Calculated properties

compound  space group  case  functional  remark  result
Cd4ZnS5  R3m  S on Cd's site, site 3a at 0 0 0.2  HSE  -  (−/2−) double acceptor level above the valence band 2.02 eV; (−/2−) double acceptor level below the conduction band 0.18 eV
In2O3  Pbcn  Mg on In's site  HSE  -  (+/−) transition level above the valence band 1.17 eV; (+/−) transition level below the conduction band 1.30 eV
sodium orthogermanate  P$\bar{1}$, no. 2  substitutional N impurity at the O site ($\mathrm{N_{O}}$), site 2i at 0.35 0.85 0.93  HSE  -  (+/0) donor level above the valence band 1.21 eV; (+/0) donor level below the conduction band 3.45 eV; (0/−) acceptor level above the valence band 3.24 eV; (0/−) acceptor level below the conduction band 1.42 eV
MgCu$_2$O$_4$  I4$_1$/a, no. 88  substitutional Cr impurity at the Mg site ($\mathrm{Cr_{Mg}}$)  HSE  further charges may be stable  (2+/+) double donor level above the valence band 1.18 eV; (2+/+) double donor level below the conduction band 0.94 eV